Simulation summary

TiCu2Pt (P4mm); PBEsol; compression modulus: 181 GPa
C2PSiV4 (P-6m2); PBEsol; compression modulus: 228 GPa
Ba2InSr (P4/mmm); HSE06; compression modulus: 14 GPa
SrLaAg2Pb2 (P-3m1); PBEsol; compression modulus: 45 GPa
GeTa2V3 (R-3m); MACE-MPA-0 (machine-learned potential); compression modulus: 184 GPa
MoRh2 (Immm); HSE06; compression modulus: 301 GPa
Au2Ga2Zn (P-3m1); PBEsol; compression modulus: 100 GPa
Ag2NbAsO6 (P-1); SevenNet-l3i5 (machine-learned potential); compression modulus: 51 GPa
CoH6Pt (R-3); HSE06; compression modulus: 49 GPa
AsGa2InN2 (P3m1); SevenNet-l3i5 (machine-learned potential); compression modulus: 91 GPa
GeNbSiW (Pmm2); PET-OMAD-S (machine-learned potential); compression modulus: 185 GPa
Br2HK (R-3m); SevenNet-0 (machine-learned potential); compression modulus: 8 GPa
Al2Mo (Cmmm); HSE06; compression modulus: 154 GPa
CuInZr6 (Pm-3); PBEsol; compression modulus: 109 GPa
ordered Cs0.75K0.25LiO (P1); PBEsol; compression modulus: 16 GPa
MoS8SnW2 (P3m1); rVV10; compression modulus: 54 GPa